DFT results

Al-for-Si substitution near the SiO2/Si3N4 interface, mixed N/O coordination (1 N, 3 O), 1.1 Å inside a-SiO2 from interface 2; TASK (remark: one site in one model; shallow levels aren't counted); charge state stable throughout the band gap of amorphous Si3N4: -1 e